Simulation summary

compound	space group	functional	result
CdIn2Br4	Pbam	r²SCAN+rVV10	mean atoms-in-molecules (AIM) basin volume for Cd 17.0 Å^3; mean atoms-in-molecules (AIM) basin volume for In 32.5 Å^3; mean atoms-in-molecules (AIM) basin volume for Br 34.4 Å^3
YScZn4	F-43m	r2SCAN meta-GGA	mean atoms-in-molecules (AIM) basin volume for Y 16.4 Å^3; mean atoms-in-molecules (AIM) basin volume for Sc 13.1 Å^3; mean atoms-in-molecules (AIM) basin volume for Zn 19.2 Å^3
TiV2C2	Immm	r2SCAN meta-GGA	mean atoms-in-molecules (AIM) basin volume for Ti 10.2 Å^3; mean atoms-in-molecules (AIM) basin volume for V 10.6 Å^3; mean atoms-in-molecules (AIM) basin volume for C 12.0 Å^3
BaPd2Cu3	P6/mmm	r2SCAN meta-GGA	mean atoms-in-molecules (AIM) basin volume for Ba 23.4 Å^3; mean atoms-in-molecules (AIM) basin volume for Pd 18.6 Å^3; mean atoms-in-molecules (AIM) basin volume for Cu 15.1 Å^3
La4IrSn3	Pmm2	r2SCAN meta-GGA	mean atoms-in-molecules (AIM) basin volume for La 25.6 Å^3; mean atoms-in-molecules (AIM) basin volume for Ir 31.5 Å^3; mean atoms-in-molecules (AIM) basin volume for Sn 36.0 Å^3
RuH2Cl6	C2/c	r²SCAN+rVV10	mean atoms-in-molecules (AIM) basin volume for Ru 12.6 Å^3; mean atoms-in-molecules (AIM) basin volume for H 4.0 Å^3; mean atoms-in-molecules (AIM) basin volume for Cl 28.8 Å^3
NiRh3Pt4	I4/mmm	r2SCAN meta-GGA	mean atoms-in-molecules (AIM) basin volume for Ni 10.0 Å^3; mean atoms-in-molecules (AIM) basin volume for Rh 13.6 Å^3; mean atoms-in-molecules (AIM) basin volume for Pt 15.8 Å^3
IrPt7	Fm-3m	r2SCAN meta-GGA	mean atoms-in-molecules (AIM) basin volume for Ir 15.2 Å^3; mean atoms-in-molecules (AIM) basin volume for Pt 15.1 Å^3